Simulation summary

## trigonal ScInN₂ [P3m1]
LDA results
lowest ω_opt(Γ) (< 0 if imaginary): 124.4 cm^-1

## bcc Mo, biaxially strained by -0.8% in the (111) plane
PBEsol+DMFT results
highest long-lived on-site d-electron moment in the paramagnetic (PM) phase: 0.008 Bohr magnetons
max. d-shell μ_inst: 1.747 Bohr magnetons
m*/m_band: 1.100

## monoclinic Te₃SeO₈ [C2], at a pressure of 4 GPa
HSE06 results
remark: without LO-TO splitting
maximum zone-center phonon frequency (no LO-TO splitting): 851 cm^-1

## monoclinic SiP [C2/m]
PET-MAD-S 1.6+D3(BJ) (machine-learned potential) results
lowest ω_opt(Γ) (< 0 if imaginary): 94.99 cm^-1

## Mg2PtSn [P63/mmc]
SevenNet-0 (machine-learned potential) results
cell volume per atom: 19.8 Å³ per atom

## cubic HfAuCuZn [F-43m]
HSEsol results
remark: without LO-TO splitting
maximum zone-center phonon frequency (no LO-TO splitting): 160 cm^-1

## triclinic ZnGa₂STe₂Se [P1], biaxially strained by -1.6% in the (100) plane
r2SCAN results
remark: without LO-TO splitting
maximum zone-center phonon frequency (no LO-TO splitting): 325 cm^-1

## monoclinic Pd₄AuIn [C2/m], at a pressure of 6 GPa
TM results
N(E) within ~0.2 eV of EF: 0.450 states/eV per atom

## tetragonal Ta₂Pt₂In [I4/mmm]
PBEsol results
bulk elastic modulus: 170 GPa

## rhombohedral SnSe₂ [R-3m]
r2SCAN+D3(BJ) results
crystallographic density Dx: 5.728 g/cc
average nearest-neighbor distance: 2.711 Å
a: 3.825 Å
lattice parameter c: 18.99 Å
shortest interatomic distance involving Sn: 2.711 Å
observed: SnSe2 (trigonal, P-3m1): density 6.01 g/cm³

## cubic Rb₂AgAsF₆ [Fm-3m], same cell size and shape as Rb₂NaAsF₆
PBEsol results
static dielectric constant: 11.2

## Ba2MgBi2 [Cmc21]
r2SCAN results
cell volume per atom: 40.6 Å³ per atom

## cubic CoNi₇ [Fm-3m]
PBEsol results
C44: 155.1 GPa
maximum local spin moment: 1.715 Bohr magnetons
polycrystalline Poisson's ratio ν (Hill average): 0.294
polycrystalline P-wave velocity: 6.383 km s⁻¹
transverse wave speed cT in a polycrystalline solid: 3.450 km s⁻¹
θD^el: 525.4 K

## Cu3AsS4 [P-43m], +2% uniaxial strain along [110]
PET-OMat-S (machine-learned potential) results
E_strained − E_unstrained: 1.595 meV atom⁻¹
uniaxial normal stress (compression negative): 1.403 GPa

## monoclinic NiCo₅ [P2/m], same cell size and shape as NiCu₅
HSE06 results
calculated band-gap energy: 0.00 eV

## hexagonal Zr₂Te [P6₃/mmc], same cell size and shape as Zr₂Se
PET-OMat-S (machine-learned potential) results
remark: without LO-TO splitting
maximum zone-center phonon frequency (no LO-TO splitting): 286 cm^-1